Relaxed structures from a DFT study of a neutral P atom on Sb's site in clean GaSb(110)

They can include metastable forms and reference structures, such as a clean host or a free molecule. Learned potentials proposed many of the starting structures, and made any amorphous part.

A slab (Ga54H12PSb53), relaxed in r2SCAN+rVV10 with the first 24 atoms held:
120
Lattice="12.9505 0 0 0 12.2098 0 0 0 32.5" pbc="T T F"
H 2.158 3.586 6
H 6.475 3.586 6
H 10.792 3.586 6
H 2.158 9.691 6
H 6.475 9.691 6
H 10.792 9.691 6
H 0 0.906 6.122
H 4.317 0.906 6.122
H 8.634 0.906 6.122
H 0 7.011 6.122
H 4.317 7.011 6.122
H 8.634 7.011 6.122
Ga 0 0 7.404
Ga 4.317 0 7.404
Ga 8.634 0 7.404
Sb 2.158 4.579 7.404
Sb 6.475 4.579 7.404
Sb 10.792 4.579 7.404
Ga 0 6.105 7.404
Ga 4.317 6.105 7.404
Ga 8.634 6.105 7.404
Sb 2.158 10.684 7.404
Sb 6.475 10.684 7.404
Sb 10.792 10.684 7.404
Ga 2.158 2.964 9.505
Ga 6.475 2.965 9.507
Ga 10.792 2.965 9.507
Ga 2.159 9.07 9.507
Ga 6.476 9.07 9.507
Ga 10.792 9.07 9.507
Sb 0 1.44 9.584
Sb 4.317 1.44 9.584
Sb 8.634 1.44 9.584
Sb 0 7.546 9.583
Sb 4.317 7.546 9.583
Sb 8.634 7.545 9.584
Sb 2.158 4.485 11.678
Sb 6.475 4.484 11.681
Sb 10.792 4.484 11.681
Ga -0.001 6.01 11.722
Ga 4.317 6.01 11.722
Ga 8.634 6.01 11.724
Sb 2.158 10.59 11.681
Sb 6.475 10.589 11.683
Sb 10.792 10.589 11.683
Ga -0.001 12.115 11.724
Ga 4.317 12.115 11.724
Ga 8.634 12.115 11.725
Ga 2.158 2.96 13.843
Ga 6.476 2.962 13.848
Ga 10.791 2.962 13.848
Ga 2.158 9.064 13.846
Ga 6.476 9.066 13.85
Ga 10.792 9.066 13.85
Sb -0.001 1.435 13.869
Sb 4.318 1.435 13.869
Sb 8.634 1.434 13.87
Sb -0.001 7.538 13.868
Sb 4.318 7.539 13.868
Sb 8.634 7.539 13.87
Sb 2.158 4.482 16.008
Sb 6.479 4.482 16.017
Sb 10.789 4.482 16.017
Ga -0.001 6.007 16.017
Ga 4.318 6.006 16.017
Ga 8.634 6.014 16.024
Sb 2.158 10.587 16.012
Sb 6.477 10.586 16.018
Sb 10.791 10.586 16.019
Ga 4.319 12.111 16.017
Ga 8.634 12.114 16.021
Ga 12.949 12.112 16.018
Sb 4.32 1.434 18.164
Sb 8.634 1.426 18.176
Sb 12.947 1.435 18.164
Ga 2.159 2.956 18.17
Ga 6.478 2.961 18.186
Ga 10.789 2.961 18.186
Sb -0.001 7.542 18.163
Sb 4.318 7.542 18.162
Sb 8.633 7.546 18.175
Ga 2.158 9.067 18.18
Ga 6.473 9.072 18.194
Ga 10.794 9.072 18.194
Sb 2.159 4.469 20.335
Ga 0.007 6.011 20.309
Ga 4.311 6.012 20.309
Ga 8.634 6.007 20.319
Sb 2.159 10.59 20.345
Ga 0.005 12.125 20.321
Ga 4.313 12.125 20.321
Ga 8.634 12.098 20.325
Sb 6.472 4.476 20.357
Sb 10.795 4.476 20.357
Sb 6.465 10.574 20.379
Sb 10.803 10.573 20.379
Sb 0.014 1.47 22.48
Sb 4.303 1.47 22.48
Sb 8.633 1.454 22.471
Sb 8.634 7.548 22.484
Sb 0.025 7.554 22.474
Sb 4.292 7.554 22.474
Ga 2.158 3.041 22.59
Ga 6.472 2.989 22.57
Ga 10.795 2.989 22.569
Ga 2.158 9.121 22.56
Ga 6.468 9.081 22.598
Ga 10.8 9.081 22.599
Ga 0.15 5.478 24.076
Ga 4.168 5.478 24.076
Ga 8.634 5.546 24.184
Ga 0.002 11.673 24.16
Ga 4.315 11.673 24.16
Ga 8.634 11.664 24.159
P 2.159 4.353 24.565
Sb 6.401 4.274 24.904
Sb 10.867 4.274 24.903
Sb 2.159 10.381 24.918
Sb 6.472 10.387 24.931
Sb 10.796 10.387 24.931

A slab (Ga54H12PSb53), relaxed in r2SCAN+rVV10 with the first 24 atoms held:
120
Lattice="12.9505 0 0 0 12.2098 0 0 0 32.5" pbc="T T F"
H 2.158 3.586 6
H 6.475 3.586 6
H 10.792 3.586 6
H 2.158 9.691 6
H 6.475 9.691 6
H 10.792 9.691 6
H 0 0.906 6.122
H 4.317 0.906 6.122
H 8.634 0.906 6.122
H 0 7.011 6.122
H 4.317 7.011 6.122
H 8.634 7.011 6.122
Ga 0 0 7.404
Ga 4.317 0 7.404
Ga 8.634 0 7.404
Sb 2.158 4.579 7.404
Sb 6.475 4.579 7.404
Sb 10.792 4.579 7.404
Ga 0 6.105 7.404
Ga 4.317 6.105 7.404
Ga 8.634 6.105 7.404
Sb 2.158 10.684 7.404
Sb 6.475 10.684 7.404
Sb 10.792 10.684 7.404
Ga 2.158 2.966 9.507
Ga 6.475 2.966 9.507
Ga 10.792 2.964 9.507
Ga 2.159 9.069 9.504
Ga 6.475 9.069 9.504
Ga 10.792 9.071 9.507
Sb 0 1.44 9.585
Sb 4.317 1.441 9.583
Sb 8.633 1.44 9.585
Sb 0 7.546 9.582
Sb 4.317 7.544 9.587
Sb 8.634 7.546 9.582
Sb 2.157 4.487 11.681
Sb 6.476 4.487 11.681
Sb 10.792 4.483 11.682
Ga 4.317 6.011 11.731
Ga 8.636 6.011 11.722
Ga 12.948 6.011 11.722
Sb 2.158 10.588 11.678
Sb 6.475 10.588 11.678
Sb 10.792 10.591 11.681
Ga 0.001 12.115 11.726
Ga 4.317 12.113 11.721
Ga 8.633 12.115 11.726
Ga 2.158 2.961 13.846
Ga 6.475 2.961 13.846
Ga 10.792 2.961 13.85
Ga 2.157 9.062 13.841
Ga 6.477 9.062 13.841
Sb 0 1.435 13.873
Sb 4.317 1.436 13.863
Sb 8.633 1.436 13.873
Sb 4.317 7.538 13.881
Sb 8.639 7.539 13.867
Sb 12.945 7.54 13.867
Ga 10.792 9.076 13.852
Sb 2.155 4.484 16.012
Sb 6.478 4.484 16.012
Sb 10.792 4.465 16.028
Ga 4.317 6.003 16.034
Ga 8.641 6.004 16.014
Ga 12.943 6.005 16.014
Sb 2.157 10.589 16.001
Sb 6.476 10.589 16.001
Sb 10.792 10.6 16.022
Ga 0.007 12.122 16.03
Ga 4.317 12.114 16.01
Ga 8.627 12.122 16.03
Sb 0.026 1.433 18.193
Sb 4.317 1.441 18.157
Sb 8.607 1.433 18.193
Ga 10.792 2.929 18.199
Ga 2.176 2.987 18.194
Ga 6.457 2.987 18.194
Sb 4.317 7.547 18.18
Sb 8.635 7.537 18.159
Sb 12.949 7.537 18.159
Ga 2.158 9.069 18.163
Ga 6.476 9.069 18.163
Ga 10.792 9.069 18.183
Ga 8.642 5.987 20.295
Ga 12.942 5.987 20.294
Sb 2.187 10.55 20.35
Sb 6.447 10.55 20.35
Sb 10.792 10.602 20.347
Ga 0.028 12.103 20.346
Ga 4.317 12.12 20.3
Ga 8.606 12.103 20.346
Sb 10.792 4.445 20.363
Sb 2.185 4.507 20.37
Sb 6.449 4.507 20.37
Ga 4.317 6.117 20.405
P 4.317 7.573 22.336
Sb 0.025 7.566 22.418
Sb 8.608 7.567 22.418
Sb 0.022 1.452 22.505
Sb 4.317 1.456 22.468
Sb 8.611 1.453 22.505
Ga 2.324 8.954 22.492
Ga 6.309 8.954 22.492
Ga 10.792 9.108 22.541
Ga 2.173 3.021 22.583
Ga 6.461 3.021 22.583
Ga 10.792 2.972 22.596
Ga 4.317 5.807 23.894
Ga 8.645 5.584 24.109
Ga 12.94 5.583 24.108
Ga 0.025 11.584 24.107
Ga 4.317 11.62 24.101
Ga 8.609 11.585 24.107
Sb 2.247 4.46 24.833
Sb 6.387 4.46 24.833
Sb 2.2 10.264 24.826
Sb 6.434 10.264 24.826
Sb 10.793 4.303 24.915
Sb 10.792 10.354 24.901

A slab (Ga54H12PSb53), relaxed in r2SCAN+rVV10 with the first 24 atoms held:
120
Lattice="12.9505 0 0 0 12.2098 0 0 0 32.5" pbc="T T F"
H 2.158 3.586 6
H 6.475 3.586 6
H 10.792 3.586 6
H 2.158 9.691 6
H 6.475 9.691 6
H 10.792 9.691 6
H 0 0.906 6.122
H 4.317 0.906 6.122
H 8.634 0.906 6.122
H 0 7.011 6.122
H 4.317 7.011 6.122
H 8.634 7.011 6.122
Ga 0 0 7.404
Ga 4.317 0 7.404
Ga 8.634 0 7.404
Sb 2.158 4.579 7.404
Sb 6.475 4.579 7.404
Sb 10.792 4.579 7.404
Ga 0 6.105 7.404
Ga 4.317 6.105 7.404
Ga 8.634 6.105 7.404
Sb 2.158 10.684 7.404
Sb 6.475 10.684 7.404
Sb 10.792 10.684 7.404
Ga 2.158 2.969 9.516
Ga 6.477 2.967 9.507
Ga 10.79 2.967 9.507
Ga 2.159 9.067 9.504
Ga 6.474 9.069 9.506
Ga 10.793 9.069 9.506
Sb 0 1.444 9.582
Sb 4.317 1.444 9.582
Sb 8.634 1.441 9.583
Sb 0 7.542 9.583
Sb 4.317 7.542 9.583
Sb 8.634 7.546 9.582
Sb 2.158 4.482 11.702
Sb 6.48 4.484 11.684
Sb 10.787 4.484 11.684
Ga -0.001 6.007 11.722
Ga 4.318 6.006 11.723
Ga 8.633 6.02 11.727
Sb 2.158 10.59 11.675
Sb 6.474 10.59 11.679
Sb 10.793 10.59 11.679
Ga 0.001 12.115 11.718
Ga 4.316 12.115 11.718
Ga 8.634 12.113 11.72
Ga 6.48 2.953 13.846
Ga 10.787 2.954 13.846
Ga 2.158 9.069 13.841
Sb -0.001 1.434 13.863
Sb 4.318 1.434 13.863
Sb 8.634 1.416 13.875
Ga 2.158 2.956 13.878
Sb 0 7.542 13.861
Sb 4.316 7.543 13.861
Sb 8.633 7.555 13.871
Ga 6.467 9.078 13.852
Ga 10.8 9.078 13.852
Sb 6.473 4.478 16.007
Sb 10.795 4.478 16.007
Ga 0.005 6.005 16
Ga 4.312 6.005 16
Ga 8.634 5.999 16.001
Sb 2.158 10.59 16.009
Sb 6.448 10.586 16.032
Sb 10.819 10.587 16.032
Ga 0.02 12.141 16.028
Ga 4.296 12.141 16.027
Ga 8.634 12.085 16.026
Sb 2.158 4.481 16.055
Sb 8.633 7.531 18.144
Sb 8.634 1.431 18.153
Sb 0.031 1.48 18.177
Sb 4.286 1.48 18.177
Ga 6.476 2.956 18.177
Ga 10.791 2.956 18.177
Sb 0.029 7.494 18.17
Sb 4.287 7.494 18.17
Ga 6.455 9.028 18.182
Ga 10.812 9.028 18.182
Ga 2.158 9.057 18.166
Ga 2.158 3.084 18.331
P 2.158 4.494 20.299
Sb 6.439 4.48 20.336
Sb 10.828 4.48 20.336
Ga 0.165 5.886 20.281
Ga 4.152 5.886 20.281
Ga 8.634 6.009 20.292
Sb 2.159 10.576 20.333
Sb 6.475 10.568 20.326
Sb 10.793 10.568 20.326
Ga 4.324 12.104 20.278
Ga 8.634 12.102 20.292
Ga 12.944 12.104 20.277
Ga 2.158 3.125 22.301
Sb 0.028 1.509 22.377
Sb 4.288 1.509 22.377
Sb 8.633 1.454 22.441
Sb 0.035 7.519 22.402
Sb 4.281 7.519 22.402
Sb 8.633 7.555 22.448
Ga 6.476 2.995 22.543
Ga 10.791 2.995 22.543
Ga 6.449 9.066 22.517
Ga 10.818 9.066 22.518
Ga 2.158 9.102 22.555
Ga 0 5.551 24.112
Ga 4.319 5.551 24.113
Ga 8.634 5.552 24.132
Ga 8.634 11.634 24.088
Ga 0.033 11.723 24.076
Ga 4.284 11.723 24.075
Sb 2.159 4.21 24.751
Sb 6.431 10.401 24.835
Sb 10.836 10.401 24.835
Sb 6.473 4.269 24.895
Sb 10.796 4.27 24.894
Sb 2.159 10.416 24.88

A slab (Ga54H12PSb53), relaxed in r2SCAN+rVV10 with the first 24 atoms held:
120
Lattice="12.9505 0 0 0 12.2098 0 0 0 32.5" pbc="T T F"
H 2.158 3.586 6
H 6.475 3.586 6
H 10.792 3.586 6
H 2.158 9.691 6
H 6.475 9.691 6
H 10.792 9.691 6
H 0 0.906 6.122
H 4.317 0.906 6.122
H 8.634 0.906 6.122
H 0 7.011 6.122
H 4.317 7.011 6.122
H 8.634 7.011 6.122
Ga 0 0 7.404
Ga 4.317 0 7.404
Ga 8.634 0 7.404
Sb 2.158 4.579 7.404
Sb 6.475 4.579 7.404
Sb 10.792 4.579 7.404
Ga 0 6.105 7.404
Ga 4.317 6.105 7.404
Ga 8.634 6.105 7.404
Sb 2.158 10.684 7.404
Sb 6.475 10.684 7.404
Sb 10.792 10.684 7.404
Ga 2.159 2.965 9.505
Ga 6.474 2.965 9.505
Ga 10.792 2.964 9.504
Ga 2.16 9.066 9.504
Ga 6.474 9.065 9.504
Ga 10.792 9.076 9.51
Sb 0.001 1.442 9.582
Sb 4.317 1.442 9.58
Sb 8.633 1.442 9.582
Sb 4.317 7.539 9.598
Sb 8.637 7.544 9.584
Sb 12.947 7.545 9.584
Sb 2.158 4.485 11.678
Sb 6.476 4.485 11.678
Sb 10.792 4.467 11.687
Ga 8.638 6.003 11.72
Ga 12.945 6.003 11.72
Sb 2.159 10.59 11.673
Sb 6.474 10.59 11.673
Sb 10.792 10.604 11.682
Ga 0.009 12.124 11.725
Ga 4.317 12.116 11.716
Ga 8.625 12.124 11.725
Ga 4.317 6.006 11.751
Ga 2.163 9.063 13.831
Ga 6.471 9.063 13.832
Ga 10.792 9.058 13.831
Sb 0.027 1.431 13.883
Sb 4.317 1.437 13.86
Sb 8.606 1.431 13.883
Ga 10.792 2.929 13.852
Ga 2.178 2.988 13.859
Ga 6.455 2.988 13.86
Sb 0.002 7.537 13.858
Sb 4.317 7.539 13.905
Sb 8.631 7.537 13.858
Sb 2.19 4.528 16.027
Sb 6.444 4.528 16.027
Sb 10.792 4.474 15.997
Ga 8.636 6 16.004
Ga 12.948 6 16.004
Sb 2.19 10.539 16.023
Sb 6.444 10.539 16.023
Sb 10.792 10.581 15.994
Ga 0.023 12.075 16.016
Ga 4.317 12.102 15.995
Ga 8.611 12.075 16.015
Ga 4.317 6.134 16.162
Sb 0.006 1.426 18.134
Sb 4.317 1.43 18.137
Sb 8.627 1.426 18.133
Sb 0.035 7.541 18.137
P 4.317 7.543 18.122
Sb 8.598 7.541 18.138
Ga 10.792 2.945 18.155
Ga 2.158 2.959 18.154
Ga 6.475 2.959 18.153
Ga 2.324 8.934 18.153
Ga 6.309 8.934 18.153
Ga 10.792 9.064 18.159
Ga 4.317 6.132 20.074
Sb 2.192 4.525 20.28
Sb 6.442 4.525 20.279
Sb 10.792 4.467 20.317
Ga 8.637 6.003 20.272
Ga 12.947 6.003 20.273
Sb 2.19 10.525 20.294
Sb 6.444 10.525 20.294
Sb 10.792 10.573 20.329
Ga 0.025 12.073 20.251
Ga 4.317 12.099 20.276
Ga 8.609 12.073 20.251
Sb 4.317 7.551 22.332
Sb 0.035 1.462 22.383
Sb 4.317 1.455 22.417
Sb 8.598 1.462 22.383
Sb -0.001 7.556 22.431
Sb 8.634 7.556 22.43
Ga 2.186 3.034 22.504
Ga 6.447 3.034 22.504
Ga 10.792 2.963 22.51
Ga 2.167 9.091 22.537
Ga 6.466 9.092 22.537
Ga 10.792 9.098 22.548
Ga 4.318 5.56 24.048
Ga 8.638 5.544 24.101
Ga 12.947 5.544 24.101
Ga 0.019 11.687 24.09
Ga 4.317 11.67 24.11
Ga 8.615 11.687 24.09
Sb 10.792 4.241 24.859
Sb 2.171 4.283 24.865
Sb 6.464 4.282 24.865
Sb 2.161 10.383 24.874
Sb 6.473 10.383 24.874
Sb 10.792 10.429 24.864

A slab (Ga54H12PSb53), relaxed in r2SCAN+rVV10 with the first 24 atoms held:
120
Lattice="12.9505 0 0 0 12.2098 0 0 0 32.5" pbc="T T F"
H 2.158 3.586 6
H 6.475 3.586 6
H 10.792 3.586 6
H 2.158 9.691 6
H 6.475 9.691 6
H 10.792 9.691 6
H 0 0.906 6.122
H 4.317 0.906 6.122
H 8.634 0.906 6.122
H 0 7.011 6.122
H 4.317 7.011 6.122
H 8.634 7.011 6.122
Ga 0 0 7.404
Ga 4.317 0 7.404
Ga 8.634 0 7.404
Sb 2.158 4.579 7.404
Sb 6.475 4.579 7.404
Sb 10.792 4.579 7.404
Ga 0 6.105 7.404
Ga 4.317 6.105 7.404
Ga 8.634 6.105 7.404
Sb 2.158 10.684 7.404
Sb 6.475 10.684 7.404
Sb 10.792 10.684 7.404
Ga 10.792 2.943 9.502
Ga 2.177 2.986 9.519
Ga 6.457 2.986 9.519
Ga 2.166 9.065 9.496
Ga 6.468 9.065 9.496
Ga 10.792 9.06 9.495
Sb 0.022 1.436 9.592
Sb 4.317 1.441 9.58
Sb 8.611 1.436 9.592
Sb 0.003 7.544 9.578
Sb 4.317 7.54 9.606
Sb 8.63 7.544 9.578
Sb 2.188 4.527 11.692
Sb 6.445 4.527 11.692
Sb 10.792 4.475 11.662
Ga 8.636 5.999 11.71
Ga 12.948 6 11.71
Sb 2.19 10.541 11.691
Sb 6.444 10.541 11.691
Sb 10.792 10.586 11.659
Ga 0.023 12.079 11.719
Ga 4.317 12.105 11.706
Ga 8.611 12.079 11.719
Ga 4.317 6.129 11.855
Sb 0.007 1.427 13.836
Sb 4.317 1.433 13.842
Sb 8.626 1.427 13.836
Ga 10.792 2.944 13.818
Ga 2.159 2.96 13.819
Ga 6.475 2.96 13.819
Sb 0.036 7.54 13.838
P 4.317 7.536 13.819
Sb 8.597 7.54 13.838
Ga 2.325 8.932 13.816
Ga 6.308 8.932 13.816
Ga 10.792 9.061 13.818
Ga 4.317 6.134 15.787
Sb 2.19 4.53 15.942
Sb 6.444 4.53 15.942
Sb 2.191 10.535 15.947
Sb 6.442 10.535 15.947
Sb 10.792 4.475 15.975
Ga 8.636 6.001 15.972
Ga 12.948 6.001 15.972
Sb 10.792 10.58 15.979
Ga 0.024 12.072 15.953
Ga 4.317 12.101 15.981
Ga 8.61 12.072 15.953
Sb 4.317 7.539 18.046
Sb 0.028 1.432 18.084
Sb 4.317 1.437 18.115
Sb 8.606 1.432 18.084
Ga 10.792 2.929 18.12
Ga 2.179 2.988 18.111
Ga 6.455 2.988 18.111
Sb 0.002 7.537 18.117
Sb 8.632 7.537 18.117
Ga 2.164 9.063 18.141
Ga 6.47 9.063 18.141
Ga 10.792 9.06 18.146
Ga 4.317 5.998 20.198
Ga 0.011 12.128 20.247
Ga 8.623 12.128 20.247
Sb 2.158 4.471 20.301
Sb 6.476 4.471 20.301
Sb 10.792 4.451 20.297
Ga 8.64 5.998 20.255
Ga 12.945 5.998 20.255
Sb 2.159 10.583 20.305
Sb 6.475 10.583 20.305
Sb 10.792 10.601 20.298
Ga 4.317 12.118 20.264
Sb 0.004 1.457 22.412
Sb 4.317 1.454 22.422
Sb 8.63 1.457 22.412
Sb 4.317 7.559 22.355
Sb 8.64 7.564 22.402
Sb 12.944 7.564 22.402
Ga 2.162 2.999 22.527
Ga 6.472 3 22.527
Ga 10.792 2.993 22.528
Ga 2.159 9.096 22.515
Ga 6.474 9.097 22.515
Ga 10.792 9.116 22.516
Ga 4.318 5.575 24.068
Ga 8.638 5.57 24.096
Ga 12.948 5.57 24.095
Ga 0.004 11.663 24.096
Ga 4.317 11.657 24.102
Ga 8.63 11.663 24.097
Sb 2.163 4.297 24.862
Sb 6.472 4.296 24.863
Sb 10.793 4.282 24.869
Sb 2.159 10.369 24.865
Sb 6.475 10.37 24.865
Sb 10.792 10.385 24.868
